Simulation summary

[r²SCAN+rVV10] SrCrC3I4 [C2/m]: enthalpy of formation = -0.79 eV per atom
[r²SCAN+U+rVV10] MnRuBr5 [C2/m]: enthalpy of formation = -0.75 eV per atom
[r²SCAN] ZrAs2O6 [R-3]: enthalpy of formation = -2.02 eV per atom
[r²SCAN+D3] Mg(OH)2·H2O [Cc]: enthalpy of formation = -1.56 eV per atom
[r²SCAN] LuMgNi2As2 [P6_3/mmc]: enthalpy of formation = -0.80 eV per atom
[r²SCAN+rVV10] YNi2Ge2 [I4/mmm]: enthalpy of formation = -0.73 eV per atom
[r²SCAN] RbO3 (rubidium ozonide) [Amm2]: enthalpy of formation = -0.66 eV per atom
[HSEsol] 4H-cadmium(II) iodide: enthalpy of formation = -0.69 eV per atom [measured: CdI2 (CdI2 type, P-3m1): formation enthalpy = -203 kJ/mol]
[GGA-PBEsol] Na2NiO2 [Cmc2_1]: enthalpy of formation = -1.21 eV per atom
[r²SCAN] Fe2CoRhN [P4/mmm]: enthalpy of formation = -0.11 eV per atom
[r²SCAN] Cs2NaBiI6 [I4/m]: enthalpy of formation = -1.24 eV per atom
[r²SCAN] ordered NiGa0.5Al0.5 [Fm-3m]: enthalpy of formation = -0.52 eV per atom
[HSE] ordered In0.75Al0.25P [Pm]: enthalpy of formation = -0.42 eV per atom
[GGA-PBEsol] NiPd [P4/nmm]: enthalpy of formation = 0.04 eV per atom
[r²SCAN] HfZrTi4 [P6mm]: enthalpy of formation = 0.03 eV per atom
[r²SCAN] CuAlGe2N4 [Pc]: enthalpy of formation = -0.44 eV per atom
[GGA-PBE] Zr4Ge3As [Pm-3m]: enthalpy of formation = -0.85 eV per atom
[GGA-PBE] SmSI [P2_1/c]: enthalpy of formation = -1.78 eV per atom
[r²SCAN] LaAu2Ge2 [I4/mmm], no spin: enthalpy of formation = -0.64 eV per atom
[r²SCAN+rVV10] BeSiSe3 [I-42d]: enthalpy of formation = -0.64 eV per atom
[r²SCAN+U] Y3Fe2O3(BO3)3 [R3]: enthalpy of formation = -2.92 eV per atom
[r²SCAN] CaPb2F6 [I4/mmm]: enthalpy of formation = -3.10 eV per atom
[r²SCAN] ordered Ta0.5Nb0.5CoB2 [Pmc2_1]: enthalpy of formation = -0.61 eV per atom
[r²SCAN] Rb2AuSn [P-4m2]: enthalpy of formation = -0.32 eV per atom
[r²SCAN] MgCoNi6H2 [Fm-3m]: enthalpy of formation = -0.03 eV per atom
[r²SCAN] Ca4EuO5 [I4/mmm]: enthalpy of formation = -3.15 eV per atom
[r²SCAN] TiB (titanium monoboride) [I4_1/amd]: enthalpy of formation = -0.86 eV per atom [measured: TiB (Pnma): formation enthalpy = -160.25 kJ/mol, or -0.83044 eV/atom (298 K)]
[r²SCAN] LiSbS2 [Pna2_1]: enthalpy of formation = -0.75 eV per atom
[GGA-PBE] Zr2Cu8Be9 [R-3m]: enthalpy of formation = -0.18 eV per atom
[r²SCAN+rVV10] LaNBr [C2/m]: enthalpy of formation = -1.81 eV per atom
[HSE] Sr4As2O [I4/mmm]: enthalpy of formation = -1.72 eV per atom
[r²SCAN] LaRh2Zn2 [P4/nmm]: enthalpy of formation = -0.58 eV per atom